Simulation summary

monoclinic In<sub>2</sub>Y<sub>4</sub>O<sub>9</sub> [Cm] by SevenNet-0+D3(BJ) (machine-learned potential) (remark: doubtful: the cell and its end members may not have kept one structure) → mixing enthalpy with respect to C2/m Y<sub>2</sub>O<sub>3</sub> and C2/m In<sub>2</sub>O<sub>3</sub> 25.41 meV per atom
monoclinic InYO<sub>3</sub> [Cm] by WC (remark: doubtful: it includes the strain energy of another functional's geometry) → mixing enthalpy with respect to C2/m Y<sub>2</sub>O<sub>3</sub> and C2/m In<sub>2</sub>O<sub>3</sub> 16.68 meV per atom
YIn5O9 [Cm] by SevenNet-0+D3(BJ) (machine-learned potential) (remark: doubtful: the cell and its end members may not have kept one structure) → mixing enthalpy with respect to C2/m Y<sub>2</sub>O<sub>3</sub> and C2/m In<sub>2</sub>O<sub>3</sub> 1.453 meV per atom